When a surface Al atom (bonded to 3 O, and to F of the adsorbate; 0.6 Å above the adsorbate-free surface's top heavy atom) beside intact adsorbed MoF6 on bare, unpassivated (0001) surface of the α polymorph of Al2O3 (adsorbed at an areal density of 0.73/nm²) is calculated with HSE06 ΔSCF on r2SCAN+rVV10 geometries (remark: its lab check passed, but had no case like this; partly dissociated, with a bond stretched by over 18%; at best metastable, as a reacted form is lower; a bond of the surface opens), the ΔBE(Al 2p3/2) vs. the substrate peak is 0.92 eV.